Computed values

compound & space group & experiment & functional & result \\
\hline
wulfenite (PbMoO4) & I41/a & thermal conductivity 1.5 W/(m K) (same along a and c), thermal conductivity 1.5 W/(m K) (scheelite, single crystal, 298 K), thermal conductivity 1.5 W/(m K) (along c) & DFT (PBEsol) & average lattice thermal conductivity at 300 K 1.346 W m⁻¹ K⁻¹; lattice thermal conductivity perpendicular to the c axis at 300 K 1.410 W m⁻¹ K⁻¹; c-axis lattice thermal conductivity at 300 K 1.218 W m⁻¹ K⁻¹; average lattice thermal conductivity of the isotopically pure crystal at 300 K 1.349 W m⁻¹ K⁻¹ \\
S3 Ti2 & Immm & - & PBEsol+DMFT & maximum long-time d-shell magnetic moment in the paramagnetic phase 0.184 Bohr magnetons; maximum instantaneous local moment of a d shell 1.520 Bohr magnetons; quasiparticle mass enhancement 1.277 \\